First-principles data

1. Ir(111) on BaO-ended BaZrO3(001) (cubic perovskite structure): r²SCAN+rVV10 interlayer distance at the interface 2.62 angstrom
2. KCl (001) (rock salt structure)/Pt (111) interface: r²SCAN+rVV10 interlayer distance at the interface 2.67 angstrom
3. Ga(010) on HfO2(−111) (baddeleyite structure): r²SCAN+rVV10 interlayer distance at the interface 1.77 angstrom
4. Ru(0001) on La-ended La2SiO5(010) (X1 oxyorthosilicate structure): r²SCAN+rVV10 interlayer distance at the interface 1.76 angstrom
5. In(101) on ZrO2(001) (tetragonal zirconia structure): r²SCAN+rVV10 interlayer distance at the interface 2.51 angstrom
6. Bi(0001) on BaSO4(001) (baryte structure): r²SCAN+rVV10 interlayer distance at the interface 2.65 angstrom
7. CaF₂ (110) (fluorite structure)/Au (001) interface: r²SCAN+rVV10 interlayer distance at the interface 2.74 angstrom
8. Sr-terminated SrHfO₃ (101) (orthorhombic perovskite structure)/In (101) interface: r²SCAN+rVV10 interlayer distance at the interface 2.76 angstrom
9. Hf-terminated SrHfO₃ (101) (orthorhombic perovskite structure)/Re (0001) interface: r²SCAN+rVV10 interlayer distance at the interface 1.97 angstrom
10. BaWO₄ (101) (scheelite structure)/Rh (001) interface: r²SCAN+rVV10 interlayer distance at the interface 2.11 angstrom
11. MgCO₃ (101̄4) (calcite structure)/Bi (0001) interface: r²SCAN+rVV10 interlayer distance at the interface 2.80 angstrom
12. SnO₂ (101) (rutile structure)/Ir (111) interface: r²SCAN+rVV10 interlayer distance at the interface 1.96 angstrom